Simulation summary

According to rev-vdW-DF2, WMo3S2Te6 in Imm2 (uniaxial strain ∥ [100]: -2.25%, transverse dimensions constant) has a mean distance to the nearest neighbour of 2.616 Å, a shortest distance from S to its first shell of neighbours of 2.429 Å and a longest distance from S to its first shell of neighbours of 2.440 Å. According to DFT (PBE), CdIn2Se2Te2 in C2 (uniaxial strain ∥ [100]: +3%, transverse dimensions constant) has a mean distance to the nearest neighbour of 2.721 Å, a shortest distance from Te to its first shell of neighbours of 2.832 Å and a longest distance from Te to its first shell of neighbours of 2.863 Å.